harmonic transition-state theory on optB88-vdW//rev-vdW-DF2 predicts that Al(N(CH<sub>3</sub>)<sub>2</sub>)(acac)_ads → Al(N(CH<sub>3</sub>)<sub>2</sub>)_ads + acac_ads on a CoAl(110) slab with a mixed Al/Co surface layer (acac: acetylacetonate) (remark: the same calculation in rev-vdW-DF2 missed its lab check on barriers; DFT didn't follow the whole path) has a log₁₀ of the forward rate constant k<sub>f</sub> (s⁻¹) at 200 °C of 0.5, a log₁₀ of the forward rate constant k<sub>f</sub> (s⁻¹) at 300 °C of 2.6, a log₁₀ of the forward rate constant k<sub>f</sub> (s⁻¹) at 400 °C of 4.1 and a log10 of the backward rate constant in site⁻¹ s⁻¹ at 300 °C and unit coverages of 10.3.

r²SCAN predicts that the (33-61) twin boundary in WC-type WC has a shortest C-C contact of 2.40 angstrom, a shortest C–W interatomic distance of 2.01 angstrom and a shortest W-W contact of 2.60 angstrom.

r2SCAN+rVV10 gives a neutral Sn atom on Si's site in adsorbate-free Si(001)-(2×1) (A = 2.36 nm² per surface cell) (remark: this method missed its lab check) a segregation energy from the ninth to the sixth atomic layer, negative if favourable of -0.02 eV.

r²SCAN gives an O atom (bonded to 1 In and 3 Zn; 3.93 Å from the defect) at interstitial H (charge -1; as H on metal; nearest metals In at 1.8 Å, Ga at 2.7 Å, Ga at 2.7 Å, Zn at 2.8 Å and Zn at 2.9 Å) in amorphous In-Ga-Zn oxide (In:Ga:Zn = 1:3:2) (remark: such values missed their lab check; a learned potential made the glass; usually not the lowest form at this charge) a ¹⁷O quadrupolar coupling constant C_Q of -2.36 MHz and a quadrupole asymmetry parameter η of 0.40.

a mean-field microkinetic model on rev-vdW-DF2 (worse than guessing on published processes) predicts that thermally driven rhodium ALD on (111)-oriented Rh with (η5-C5H4Et)Rh(1,5-cod) in the first half-cycle and O<sub>2</sub> in the second (doses: 10 Pa for 2 s then 100 Pa for 10 s, with 5 s purges, cod: 1,5-cyclooctadiene) (remark: this model missed its lab check; depends on steps whose barriers are unknown; the model has no sink for the precursor's carbon, so any that stays limits growth; no sign that the precursor is stable; rests on which adsorbates are assumed to crowd each other; the precursor may go on decomposing, so the real window may end far lower; the film may be impure) has a high-temperature end of the ALD window for a scan from 50 to 400 °C of 400 °C.

ωB97M-V//r2SCAN+rVV10 predicts that the reaction Ga* + B(CH3)3(g) → [1 B in Ga's place]* + Ga(CH3)3(g) at a top Ga atom (originally bonded to 3 O) on bare β-Ga2O3(010) (1.37 nm² cell) (remark: not checked against measurements; the surface is metastable, as it has a lower form) has an energy change of the conversion reaction of -1.07 eV.

r2SCAN+rVV10//rev-vdW-DF2 gives SiH<sub>3</sub>CH<sub>3</sub> on Ni-terminated δ-Ni<sub>2</sub>Si(100), axes b < a < c (remark: the same calculation in rev-vdW-DF2 missed its lab check) an adsorption energy (negative values indicate binding) of -2.10 eV and a formation energy E<sub>f</sub> with respect to gaseous CH<sub>4</sub>, SiH<sub>4</sub> and H<sub>2</sub> of -1.84 eV.

r2SCAN ΔSCF gives an O atom (bonded to 1 Ta at 1.88 Å and 1 Hf at 2.04 Å with an angle of 109°; 1.8 Å into the amorphous HfO2 from the electrode's outer plane) in a stack of amorphous HfO2 between TaN(001) electrodes with 4.8 more O per nm² (remark: atoms' shifts narrowly missed their lab check; one small model of the interface; the stack has a lower, rebuilt form; the oxide's binding energies are probably too high) an O 1s XPS peak position in binding energy (E<sub>F</sub> = 0, calibrated to one measured peak) of 529.95 eV.

r2SCAN on HSE06 geometries gives H in an interstitial position neighboring interstitial O in α-quartz silicon dioxide [P3<sub>2</sub>21, trigonal] (charge 0, spin 1/2, about C1 symmetry, nucleus: H with 1 O at 0.98 Å, part of the defect, 0.98 Å from the atom with the most spin) a ¹H Fermi contact coupling of -51.0 MHz, an axial component b of the ¹H hyperfine tensor (with A∥ = a + 2b) of 34.3 MHz and a net spin within the atom's Voronoi cell of 0.013 electrons.

r2SCAN with HSE06 band edges gives substitutional In on the Ba site in rhombohedral barium titanium oxide [R3m, rhombohedral] (remark: a charge may not be stable; the host's gap is unsure; this method missed its lab check) an ε(+/0) − E<sub>v</sub> of 2.61 eV, an E<sub>c</sub> − ε(+/0) of 1.35 eV, an ε(0/−) − E<sub>v</sub> of 2.85 eV and an E<sub>c</sub> − ε(0/−) of 1.10 eV.

r²SCAN gives an interstitial H atom near the interface of a Si<sub>4</sub>O<sub>5</sub>N<sub>2</sub> layer on Si(001) (Δz = 0.9 Å into Si from interface 1, 1 N bonded in the +1 state, 1 Si in the -1 state) (remark: one site in one model; its depth differs with its charge; the same calculation in HSE06 missed its lab check) an E<sub>t</sub> − E<sub>v</sub> (+1/-1), Si of 0.72 eV.

r2SCAN+rVV10 predicts that the etch step (*N)(*O)2Si(NH2) + HF(g) + H2O(g) → (*N)(*O)2SiF + H2O(g) + NH3(g) (HF replacing NH2, with H2O as the proton's relay) on amorphous Si<sub>2</sub>N<sub>2</sub>O terminated with 1.7 NH<sub>2</sub>, 3.4 OH and 3.4 NH groups per nm² (at the Si atom initially bonded to two O (1.63, 1.64 Å) and two N (1.71, 1.72 Å), 1.71 Å bond cleaved, 1.18 nm² surface cell) (remark: its edge-sharing tetrahedra may be unusually reactive; one patch of a glass that a learned potential made; one site of one small amorphous model; the surface is metastable, as it has a lower form) has a computed electronic gap of the thin product slab (surface states included, no gas-phase products present) of 4.48 eV.

ωB97M-V/SMD//B3LYP-D4 with no outer waters gives the aqueous [Cr(NH<sub>3</sub>)<sub>2</sub>(OH)(H<sub>2</sub>O)<sub>3</sub>]²⁺ ion (octahedral, spin multiplicity 4) a Wiberg bond order of the Cr–NH3 bond of 0.41, a bond order between chromium and coordinated OH⁻ from Wiberg analysis of 0.69, a Cr–O<sub>w</sub> Wiberg bond index (min) of 0.25 and a greatest Cr–O<sub>w</sub> Wiberg index among the water ligands of 0.28.

PBEsol ΔSCF on HSE06 geometries predicts that a Ga atom (bonded to 4 P at 2.39 Å; 7.8 Å into the In0.5Ga0.5P from the interface) in a stack of pseudomorphic In0.5Ga0.5P on GaAs(001) (remark: atoms' shifts narrowly missed their lab check; one small model of the interface; the alloy is an ordered stand-in; includes this model's interface dipole) has a Ga 2p CLS vs. mean BE inside GaAs of 0.15 eV, a Ga 2p BE shift due to initial-state effects, relative to the average BE inside the GaAs of 0.05 eV and a total minus initial-state Ga 2p core-level shift (both relative to the mean line inside the GaAs) of 0.10 eV.

PBEsol on r2SCAN geometries gives Al diffusion via vacancies in Ti<sub>2</sub>CN [I4<sub>1</sub>/amd, tetragonal] (ordered alloy, substitutional on the Ti site, paired with a Ti vacancy) (remark: the same calculation in r2SCAN missed its lab check; diffusion in real samples may be far faster) a diffusion activation energy at the equilibrium vacancy concentration, bulk Ti reference of 10.38 eV.

one-shot HSE06 on r2SCAN+rVV10 orbitals and geometries predicts that a freestanding (101)-oriented ZrO<sub>2</sub> thin film 8 cation layers thick, cut from the ferroelectric orthorhombic Pca2_1 phase (1×2 slab, polar c axis, OH⁻ and H⁺ adsorbed on the positive and negative faces respectively, 3 of each per 74 Å² cell) (remark: not checked against measurements; includes the effect of the field from its faces' net charge) has a surface excess energy per unit area relative to the parent crystal and gaseous H<sub>2</sub>O at 0 K, averaged over both sides of 1.075 J m⁻², a total energy referenced to the bulk monoclinic (P21/c) crystal and isolated H<sub>2</sub>O molecules at T = 0 K of 373.5 meV per cation and an E(products) − E(reactants) per pair of charges put on the faces when the bare slab takes up H<sub>2</sub>O of -2.174 eV.

PBEsol ΔSCF on r2SCAN+rVV10 geometries gives a C atom (in C4H13N2Si; bonded to 3 H and N; one of 4 alike) of the adsorbed product of the step O-H* + SiH(NMe2)3 → O-SiH(NMe2)2* + HNMe2 on hydroxylated α-Al<sub>2</sub>O<sub>3</sub>(0001) surface with 15.3 bridging OH groups per nm² (at a coverage of 0.73/nm²) (remark: its lab check passed, but had no case like this; the product may have lower forms) a C 1s core ionization energy (relative to the vacuum level of the surface with no adsorbate, calibrated using one experimental peak) of 290.25 eV.

RPBE//r2SCAN+rVV10 gives an originally bare m-HfO<sub>2</sub>(-111) slab with 0.8 S atoms/nm² substituted on O sites (surface area of 1.31 nm² per cell) a shift of the vacuum level from the unmodified surface, relative to the potential deep in the slab of 0.25 eV.

r2SCAN+rVV10 gives the etch step (*Ge)2(*GeH)Si(OH) + HCl(g) → (*Ge)2(*GeH)SiCl + H2O(g) (HCl replacing OH) on dimerized Si<sub>0.5</sub>Ge<sub>0.5</sub>(100) with OH at the Si end and H at the Ge end of each dimer, on alternating sides of the row (attack on the 1.66 Å bond of the Si with pre-reaction bonds to O (1.66 Å) and Ge (2.39, 2.39, 2.46 Å), in a cell of 1.22 nm²) (remark: its k-points omit Γ, so the gap may be too wide; one random arrangement of the alloy) a lowest unoccupied eigenvalue of the reacted slab, referenced to the vacuum level, with no gas-phase products present of -3.39 eV.

scalar-relativistic r2SCAN predicts that a single gas-phase pair of neutral Ga and Tl atoms (best candidate found for the electronic ground state) has an energy of the next electron configuration found above the lowest at 2.2 Å separation of 0.75 eV and an energy of the next electron configuration found above the lowest at 2.4 Å separation of 0.34 eV.

r2SCAN+rVV10 predicts that the reaction Cl* + H* → HCl(g) (recombinative desorption) at the two atoms of one dimer (Si-Cl and Si-H) on otherwise adsorbate-free Si(001) 2×1 surface with one As atom in the subsurface directly under the adsorption site (A = 2.36 nm² per surface cell) (remark: this method missed its lab check on barriers; a lower path may exist; no saddle was found) has a barrier height of 2.98 eV.

DLPNO-CCSD(T)/CBS//B3LYP-D4 plus ωB97M-V/SMD solvation gives the aqueous cleavage of the Si-C bond of Si(OH)3-CH3 (a cluster model of a low-k organosilicate) by acid hydrolysis with H3O⁺ (3 further explicit waters, etchant at 1 mol/L, an alternative to the lowest path found, direct path with no adduct) (remark: this method missed its lab check; probably too high, as the hydronium must stay beside the bond) a ΔG‡(25 °C, largest rise from reactants or any earlier minimum) of 195.8 kJ mol⁻¹.

ωB97M-V/C-PCM//B3LYP-D4 predicts that the aqueous oxidation of the Ge-Si bond of Ge(GeH3)(SiH3)(OH)-SiH3 (a cluster model of SiGe) by H2O2 (3 further explicit waters, etchant at 1 mol/L, multistep oxidation) (remark: this method missed its lab check; no saddle was found, so a constrained structure stands in for it) has a Gibbs energy at 25 °C of the second transition state, where the germanium–silicon bond breaks, referenced to infinitely separated reactants of 45.1 kJ mol⁻¹.

r2SCAN + T-matrix and Boltzmann transport gives substitutional As on the O site in wurtzite beryllia [P6<sub>3</sub>mc, hexagonal] (q = -1, defect density 1×10²⁰ cm⁻³, without phonon-carrier scattering, orientational average) (remark: this method missed its lab check on dopants that give free carriers; the defect's scattering is probably a little low; the change in the bonds probably reaches beyond the atoms calculated) a phonon thermal conductivity degradation (T = 300 K) of 62 % and an excess thermal resistivity at 300 K of 4.7 m K/kW.